Calculated properties

Within DD-r2SCAN, a substitutional Mg impurity at the Al site in wurtzite AlN (P6$_{3}$mc) (global-minimum configuration found for each charge state) (remark: not checked against measurements) is found to have a lowest eigenvalue of the elastic dipole tensor in charge state 0 (positive for lattice expansion) of 3.3 eV, a second-largest principal component of the elastic dipole tensor for charge state 0 (positive if the defect expands the lattice) of 10.0 eV and a maximum eigenvalue of the elastic dipole tensor P$_{ij}$ for q = 0 (positive = expansive) of 10.0 eV.
A substitutional Ir impurity at the Ga site in InGaZnO$_{4}$ (P2/m) (ordered cation arrangement, most stable geometry at each charge q) was studied in DD-r2SCAN (remark: the supercell may bias an open shell's anisotropy; not checked against measurements), where its lowest eigenvalue of the elastic dipole tensor in charge state 0 (positive for lattice expansion) equals 4.8 eV, its second-largest principal component of the elastic dipole tensor for charge state 0 (positive if the defect expands the lattice) equals 6.7 eV and its maximum eigenvalue of the elastic dipole tensor P$_{ij}$ for q = 0 (positive = expansive) equals 10.9 eV.
Within DFT-r2SCAN, a vacancy on the Al sublattice neighboring a substitutional F impurity at the O site in theta-Al$_{2}$O$_{3}$ (global-minimum configuration found for each charge state) (remark: the supercell may bias an open shell's anisotropy; not checked against measurements) is found to have an algebraically smallest eigenvalue of P$_{ij}$, the elastic dipole tensor, in the -1 charge state with E$_{F}$ at the valence-band edge (positive if the crystal expands) of -14.6 eV, a middle eigenvalue of the elastic dipole tensor, charge state -1, E$_{F}$ at the valence band maximum (positive for lattice expansion) of -4.2 eV and a maximum principal elastic dipole, charge -1, E$_{F}$ − E$_{VBM}$ = 0 (positive for expansion) of 5.5 eV.
Within DFT-r2SCAN, P on Si's site next to interstitial F in 4H-SiC (P63mc) (in its lowest form at each charge) (remark: not checked against measurements) is found to have a lowest eigenvalue of the elastic dipole tensor in charge state 0 (positive for lattice expansion) of 7.6 eV, a second-largest principal component of the elastic dipole tensor for charge state 0 (positive if the defect expands the lattice) of 9.3 eV and a maximum eigenvalue of the elastic dipole tensor P$_{ij}$ for q = 0 (positive = expansive) of 10.2 eV.
A C interstitial in diamond cubic Si (global-minimum configuration found for each charge state) was studied in DFT-HSE06, where its lowest eigenvalue of the elastic dipole tensor in charge state 0 (positive for lattice expansion) equals -5.0 eV, its second-largest principal component of the elastic dipole tensor for charge state 0 (positive if the defect expands the lattice) equals 4.2 eV and its maximum eigenvalue of the elastic dipole tensor P$_{ij}$ for q = 0 (positive = expansive) equals 15.0 eV.
Within DFT-HSE06, a substitutional F impurity at the O site neighboring a substitutional C impurity at the O site in monoclinic HfO$_{2}$ (global-minimum configuration found for each charge state) (remark: the pair may not be bound; the supercell may bias an open shell's anisotropy; not checked against measurements) is found to have an algebraically smallest eigenvalue of P$_{ij}$, the elastic dipole tensor, in the +4 charge state with E$_{F}$ at the valence-band edge (positive if the crystal expands) of -5.3 eV, a middle eigenvalue of the elastic dipole tensor, charge state +4, E$_{F}$ at the valence band maximum (positive for lattice expansion) of 6.7 eV and a maximum principal elastic dipole, charge +4, E$_{F}$ − E$_{VBM}$ = 0 (positive for expansion) of 13.1 eV.
Within DD-r2SCAN, a vacancy on the O sublattice neighboring a substitutional F impurity at the O site in monoclinic Ga$_{2}$O$_{3}$ (global-minimum configuration found for each charge state) (remark: the pair may not be bound; not checked against measurements) is found to have an algebraically smallest eigenvalue of P$_{ij}$, the elastic dipole tensor, in the +3 charge state with E$_{F}$ at the valence-band edge (positive if the crystal expands) of 0.5 eV, a middle eigenvalue of the elastic dipole tensor, charge state +3, E$_{F}$ at the valence band maximum (positive for lattice expansion) of 4.4 eV and a maximum principal elastic dipole, charge +3, E$_{F}$ − E$_{VBM}$ = 0 (positive for expansion) of 13.8 eV.
Within DFT-r2SCAN, a substitutional Ag impurity at the Si site in α-quartz SiO$_{2}$ (P3$_{2}$21) (global-minimum configuration found for each charge state) (remark: the supercell may bias an open shell's anisotropy; not checked against measurements) is found to have an algebraically smallest eigenvalue of P$_{ij}$, the elastic dipole tensor, in the -2 charge state with E$_{F}$ at the valence-band edge (positive if the crystal expands) of 0.8 eV, a middle eigenvalue of the elastic dipole tensor, charge state -2, E$_{F}$ at the valence band maximum (positive for lattice expansion) of 3.6 eV and a maximum principal elastic dipole, charge -2, E$_{F}$ − E$_{VBM}$ = 0 (positive for expansion) of 9.0 eV.